Simulation summary

Pt3PbO7 in R-3, #148
functional: HSE06
theoretical band-gap energy: 3.0 eV

Be3Cu2Te4 in P-4m2, #115
functional: r2SCAN+rVV10
total magnetic moment per atom: 0.0 μB/atom

La2RbCsSi2O8 in P21, #4
functional: HSE06
theoretical band-gap energy: 6.4 eV

Co3Si2P4 in P21/c
functional: r2SCAN
remark: the magnetic order is undecided
total magnetic moment per atom: 0.1 μB/atom